DFT results

Compound & System & Functional & Remark & O K-edge onset energy relative to that of the same atom in the defect-free cell [eV] & Change in oxygen K-edge X-ray absorption centroid energy from that of the same atom without the defect [eV] \\
\hline
amorphous In-Zn oxide (In:Zn = 2:1) & O atom (neighbours In at 2.05 Å (which has 4 O), In at 2.16 Å (6 O), In at 2.38 Å (6 O), In at 2.41 Å (6 O); 1.82 Å from the defect) at an O vacancy (charge +2; the missing O was bonded to 3 In; nearest metals In at 2.2 Å, In at 2.4 Å, In at 2.6 Å, In at 3.2 Å and Zn at 3.3 Å) & LAK with a full core hole on r2SCAN geometries & such values missed their lab check; a learned potential made the glass & -0.86 & -0.15 \\
a-InGaZnO (In:Ga:Zn = 1:4:1) & O atom (neighbours Ga at 1.88 Å (which has 3 O), Zn at 1.92 Å (4 O), In at 2.09 Å (5 O); 2.92 Å from the defect) at an O vacancy (charge 0; the missing O was bonded to 3 Ga and 1 Zn; nearest metals Ga at 1.4 Å, Ga at 1.8 Å, Ga at 2.4 Å, Zn at 2.5 Å and Ga at 3.7 Å) & r2SCAN with half a core hole & such values missed their lab check; a learned potential made the glass & -0.60 & 0.01 \\